First-principles data

formula, space group, system, functional, remark, formation energy [eV]
rhombohedral Sb2S3 (antimony trisulfide), "R-3m, no. 166", "neutral vacant antimony site, in-plane strain: -0.5% biaxial, plane: (0001), cell size: 35 atoms, μ_Sb at the Sb-rich limit", r2SCAN+D4, doubtful: it includes the strain energy of another functional's geometry, 1.4